Simulation summary

formula & symmetry & functional & theoretical minimum direct band gap [eV] \\
\hline
beta-Rb$_2$CO$_3$ & - & HSE & 5.03 \\
CoS & F$\bar{4}$3m & r²SCAN & 0.90 \\